DFT results

When RbCsO (space group R-3m) is calculated with vdW-DF3-opt2, the volume is 29.6 Å³ per atom.

When TaLi$_3$S$_4$ (space group P-43m) is calculated with r2SCAN+rVV10, the volume is 27.0 Å³ per atom.